First-principles data

According to r²SCAN+rVV10, the reaction Ru(dmbd)(CO)3 → Ru(dmbd)(CO)2* + CO* (Ru(dmbd)(CO)3 = tricarbonyl(2,3-dimethylbutadiene)ruthenium) on clean Mo(110) (1.12 nm² cell) (remark: not checked against measurements) has a ΔE$_{rxn}$ (separated reactants → adsorbed products, surface annealed) of -5.72 eV.
According to r²SCAN+rVV10//rev-vdW-DF2, the step from cyclo[CCCH$_2$CH$_2$CHCHCH$_2$CH]* and O* (initial state) to cyclo[CCCH$_2$CH$_2$CCHCH$_2$CH]* and OH* (final state) on the Ru(0001) facet (remark: not checked against measurements) has a surface reaction energy ΔE, each adsorbate in its own cell of 0.66 eV.